Crystal & Space group & Theory & Lowest zone-center optical phonon frequency (negative if imaginary) [cm-1] \\
\hline
tetragonal VPd$_{2}$Pt & No. 123 & HSE & 122.0 \\
tetragonal La$_{2}$AuAl$_{7}$ & No. 99 & PET-OMAD-S (machine-learned potential) & 55.24 \\